First-principles data

With r2SCAN meta-GGA, we obtain for a Zn atom (bonded to 4 O; 3.35 Å from the defect) at interstitial H (charge -1; as H on metal; nearest metals Ga at 1.6 Å, Ga at 2.0 Å, Ga at 2.8 Å, Zn at 3.3 Å and In at 3.4 Å) in low-density amorphous InGaZnO<sub>4</sub> (4.75 g/cm³) (remark: such values missed their lab check; a learned potential made the glass; usually not the lowest form at this charge) a ⁶⁷Zn quadrupole coupling constant (C_Q) of -18.7 MHz and an asymmetry parameter of the nuclear quadrupole interaction of 0.28.